Calculated properties

With DFT-PBEsol, we obtain for tetragonal intermetallic BaCa₃Zn₂ (No. 99) a volume of 31.4 Å³ per atom.
With DFT-r2SCAN, we obtain for tetragonal MoGeP (No. 129) a lowest optical phonon at the zone centre (negative if imaginary) of 133.3 cm⁻¹.
With DFT (LDA), we obtain for orthorhombic zinc lead oxide (ZnPb₃O₄) (No. 25) a volume of 18.3 Å³ per atom.
Calculations on rhombohedral cadmium mercury zinc sulfide (Cd₂HgZnS₄) (No. 160) with vdW-DF-C09 yield a calculated smallest direct gap of 0.655 eV.
With r2SCAN+SOC, we obtain for Ag3PtCu2Al2 (Fmmm) a volume of 14.7 Å³ per atom.
With DFT-PBEsol, we obtain for monoclinic lithium scandium rhodium oxide (Li₂ScRhO₄) (No. 10) a bulk modulus of 124 GPa.
Calculations on Ga2PN (P4/mmm) (-1.2% biaxial strain in the (001) plane) with DFT-r2SCAN yield a lowest optical phonon at the zone centre (negative if imaginary) of -248.7 cm⁻¹.
With SevenNet-l3i5 (machine-learned potential), we obtain for trigonal Nb₂TiSiC₄ (No. 156) a lowest optical phonon at the zone centre (negative if imaginary) of 82.13 cm⁻¹.
With HSE06+D3(BJ), we obtain for orthorhombic BrCl (No. 63) (remark: doubtful: it relaxed to a cell whose proportions differ from the given one's by over 8%) a volume of 29.1 Å³ per atom.
With DFT-PBEsol, we obtain for tetragonal scandium aluminum nitride (ScAl₅N₆) (No. 115) (+0.8% (110) biaxial strain) a lowest optical phonon at the zone centre (negative if imaginary) of 119.5 cm⁻¹, a mean lattice thermal conductivity at 300 K of 98.53 W/(m K), a lattice thermal conductivity across the c axis at 300 K of 125.6 W/(m K), a lattice thermal conductivity along the c axis at 300 K of 44.36 W/(m K) and a mean lattice thermal conductivity at 300 K with a single isotope of each element of 98.62 W/(m K).
Calculations on B6P2AsSb3 (P3m1) (-2.4% biaxial strain in the (10-10) plane) with HISS yield a volume of 14.2 Å³ per atom.
Calculations on W3Rh5 (Amm2) (at 3 GPa) with DFT (LDA) yield a density of states within about 0.2 eV of the Fermi level of 0.793 states/eV per atom.